Simulation summary

GGA-PBEsol run on Na2Mg2SbP in P4mm, superlattice with 1/1 periodicity finished: S-wave velocity of the polycrystalline material = 2.620 km s⁻¹, θD^el = 300.4 K
GGA-PBEsol run on Li2Cu3Ni3 in Fmmm finished: S-wave velocity of the polycrystalline material = 2.630 km s⁻¹, θD^el = 397.0 K